r2SCAN+rVV10 run on clean Ru(0001), reaction C8H10N* + H2O → PhNMe2 + OH* at a full inhibitor layer of N,N-dimethylaniline (bound by PhNMe2 → C8H10N* + ½ H2; 1.9 per nm²), supercell area of 1.57 nm² finished: ZPE correction to ETS (reference: separated reactants) = 0.00 eV
r2SCAN+rVV10 run on bare NiSi(010), in the setting Pnma, whose b is the shortest axis, reaction Hf(NMe2)4 → C8H23HfN4* + H* (by C-H scission; Hf(NMe2)4 = tetrakis(dimethylamido)hafnium), 1.13 nm² cell (remark: not checked against measurements; the slab has a lower form) finished: ΔE, separated reactants → adsorbed products = -2.90 eV
transition-state theory on rev-vdW-DF2//r2SCAN+rVV10 run on OH-terminated amorphous SiO2 (4.1 OH nm⁻²), HfCl4 adsorbed on a full inhibitor layer of (tert-butyl)(dimethylamino)dimethylsilane (bound by SiMe2(tBu)(NMe2) + H* → SiC6H15* + C2H7N; 2.1 per nm²), 1.45 nm² periodic slab, gas held at 10 Pa (remark: not checked against measurements; one patch of a glass that a learned potential made; the slab has a lower form; with estimated vibrations) finished: common logarithm of the fraction of sites occupied by the intact molecule at equilibrium at 250 °C, disregarding reactions = -8.5
transition-state theory on rev-vdW-DF2//r2SCAN+rVV10 run on clean TiN(100) surface, reaction [C8H17O3P]H* + MoO2Cl2 → [C8H17O3P]MoOCl2(OH)* at a full inhibitor layer of octylphosphonic acid (bound by OctPO3H2 → PC8H18O3* + ½ H2; 5.0 per nm²), 1.78 nm² periodic slab, gas held at 10 Pa (remark: not checked against measurements; from a constrained structure, not a true saddle; the top may be a constrained point on the way into the layer; the top may be too high; with estimated vibrations) finished: Arrhenius activation energy referenced to the adsorbed state at 400 °C = 0.62 eV, log10(k/s⁻¹) from the adsorbed state at 400 °C = 7.3, lg(k_rev/s⁻¹), T = 400 °C = 3.0, lg(rf / s⁻¹) per site, reverse reaction excluded, T = 400 °C = -3.7
RPBE//r2SCAN+rVV10 run on W(110), with half a layer of O in threefold hollows (2×1), reaction RuCp2 → C10H9Ru* + H* (by C-H scission, on the surface's metal atoms; RuCp2 = bis(cyclopentadienyl)ruthenium), 1.13 nm² cell (remark: not checked against measurements) finished: ΔE, separated reactants → adsorbed products = 0.84 eV
transition-state theory on ωB97M-V//r2SCAN+rVV10 run on amorphous HfO2 with 6.7 OH per nm², reaction O-H* + B2H6 → O-B2H5* + H2, 1.19 nm² cell, gas at 10 Pa (remark: not checked against measurements; one patch of a glass that a learned potential made; other bonds change too) finished: log10 of the first-order rate constant for desorption of the gaseous product in s⁻¹ at 250 °C = 13.0
transition-state theory on ωB97M-V//r2SCAN+rVV10 run on β-Si3N4(0001) with 6.0 OH and 6.0 NH per nm², carrying the product of Mo(cht)(CO)3 → Mo(cht)(CO)2* + CO, reaction Mo(cht)(CO)2* + H2 → Mo(cht)(CO)2(H2) (which leaves the surface), 1.50 nm² periodic slab, gas held at 10 Pa (remark: not checked against measurements; the precursor's own reaction is doubtful; the slab has a lower form) finished: log10(net TOF / s⁻¹) at 150 °C, without competing reactions = -3.8, log10(net TOF / s⁻¹) at 250 °C, without competing reactions = -2.3, log10(net TOF / s⁻¹) at 350 °C, without competing reactions = -1.3, log10(net TOF / s⁻¹) at 450 °C, without competing reactions = -0.6
optB88-vdW//r2SCAN+rVV10 run on Ge(100) (2×1) reconstructed surface with every dimer atom capped by one H, reaction Ge-H* + SiHCl3 → Ge-Cl* + SiH2Cl2, supercell area of 1.28 nm² (remark: not checked against measurements) finished: ΔE, separated reactants → adsorbed products = -0.29 eV, overall energy change of reaction from isolated reactants to isolated products = 0.04 eV, energy of desorption of the volatile product = 0.33 eV
transition-state theory on HSE06-D3(BJ)//r2SCAN+rVV10 run on Cu2O(100) with 5.6 bridging OH per nm² (a model of copper's native oxide), carrying the product of Ru(cymene)(chd) → C16H21Ru* + H* (by C-H scission, and then H2O leaves to the gas, taking the surface's OH with it), H2 adsorbed, 1.43 nm² periodic slab, gas held at 10 Pa (remark: not checked against measurements; the precursor's own reaction is doubtful) finished: common logarithm of the fraction of sites occupied by the intact molecule at equilibrium at 250 °C, disregarding reactions = -8.0
transition-state theory on HSE06-D3(BJ)//r2SCAN+rVV10 run on native oxide of molybdenum, modeled as amorphous MoO3 with 4.1 OH per nm², reaction C2H3O2* + H2 → AcOH + H* at a full inhibitor layer of acetic acid (bound by AcOH + OH* → C2H3O2* + H2O; 4.1 per nm²), 1.46 nm² periodic slab, gas held at 10 Pa (remark: r2SCAN+rVV10 missed its lab check on layers' densities and losses; an upper limit; from a constrained structure, not a true saddle; one patch of a glass that a learned potential made; the reference surface relaxed to a lower form; with estimated vibrations) finished: Arrhenius activation energy referenced to the adsorbed state at 250 °C = 1.05 eV, log10(k/s⁻¹) from the adsorbed state at 250 °C = 1.6, log10 γ (γ = reaction probability per collision) at 250 °C = -11.2
rev-vdW-DF2//r2SCAN+rVV10 run on amorphous WO3 with 4.1 OH per nm² (a model of tungsten's native oxide), carrying the product of O-H* + Mo(cht)(CO)3 → O-Mo(CO)3(cht·H)*, reaction Mo(CO)3(cht·H)* + H2 → Mo(CO)2(cht·H)(H2)* + CO, supercell area of 1.46 nm² (remark: not checked against measurements; one patch of a glass that a learned potential made; the precursor's own reaction is doubtful) finished: activation barrier from the adsorbed state = 1.47 eV, TS energy relative to separated reactants = 1.37 eV, overall energy change of reaction from isolated reactants to isolated products = 0.89 eV
transition-state theory on r2SCAN+rVV10 run on bare cubic TaN(100), distorted, MoCl5 adsorbed on a full inhibitor layer of pyridine (bound by pyridine → C5H4N* + ½ H2; 5.2 per nm²), 1.54 nm² cell, gas at 10 Pa (remark: not checked against measurements; each molecule is taken to wait as the bound ion; the adsorbed precursor is ionized, so this holds only at about one per cell; the ideal slab's distortion is peculiar to this cell; the reference layer relaxed to a lower form; with estimated vibrations) finished: common logarithm of the fraction of sites occupied by the intact molecule at equilibrium at 400 °C, disregarding reactions = 0.0
r2SCAN+rVV10 run on OH-terminated amorphous Al2O3 (7.2 OH nm⁻²), reaction MoCl5 → MoCl4* + Cl* at a full inhibitor layer of 1,2-ethanedithiol (bound by ethanedithiol + OH* → C2H5S2* + H2O; 2.7 per nm²), supercell area of 1.11 nm² (remark: not checked against measurements; from a constrained structure, not a true saddle; one patch of a glass that a learned potential made; the slab has a lower form) finished: TS energy relative to separated reactants = -0.11 eV, activation barrier from the adsorbed state = 1.23 eV, change in transition-state energy due to the inhibitor (inhibited − uninhibited, most favorable site on each) = 1.65 eV
transition-state theory on rev-vdW-DF2//r2SCAN+rVV10 run on clean Cu(111), reaction [C6H4N3]* + Ru(tmm)(CO)3 → [C6H4N3]Ru(tmm)(CO)2* + CO (Ru(tmm)(CO)3 = tricarbonyl(trimethylenemethane)ruthenium) at a full inhibitor layer of benzotriazole (bound by benzotriazole → C6H4N3* + ½ H2; 4.7 per nm²), 1.48 nm² periodic slab, gas held at 10 Pa (remark: not checked against measurements; from a constrained structure, not a true saddle; the final products' energy is unknown; with estimated vibrations) finished: log10(net TOF / s⁻¹) at 150 °C, without competing reactions = -48.4, log10(net TOF / s⁻¹) at 250 °C, without competing reactions = -39.4, log10(net TOF / s⁻¹) at 350 °C, without competing reactions = -33.2
optB88-vdW//r2SCAN+rVV10 run on wurtzite CoO(0001) with 5.7 bridging OH per nm² (a model of native cobalt oxide), reaction O-H* + Ru(tmm)(CO)3 → O-Ru(CO)3(tmm·H)* (Ru(tmm)(CO)3 = tricarbonyl(trimethylenemethane)ruthenium) at a full inhibitor layer of 3-hexyne (bound by hexyne + H* → C6H11*; 2.8 per nm²), less one molecule per cell,, supercell area of 1.40 nm² (remark: not checked against measurements; this method nearly closes the oxide's gap) finished: TS energy relative to separated reactants = 0.47 eV, activation barrier from the adsorbed state = 1.27 eV, change in transition-state energy due to the inhibitor (inhibited − uninhibited, most favorable site on each) = 0.30 eV, ΔE, separated reactants → adsorbed products = -0.04 eV
optB88-vdW//r2SCAN+rVV10 run on hydroxylated wurtzite ZnO(0001), with 5.6 bridging OH per nm², reaction C6H6N* + H* → aniline at a full inhibitor layer of aniline (bound by aniline + OH* → C6H6N* + H2O; 4.9 per nm²), 1.44 nm² cell (remark: r2SCAN+rVV10 missed its lab check on layers' densities and losses; the initial surface has a lower form; the polar slab has an unscreened field) finished: energy barrier = 1.66 eV, ΔE_rxn to the adsorbed products = 0.88 eV, overall reaction energy to the desorbed, non-interacting products = 1.80 eV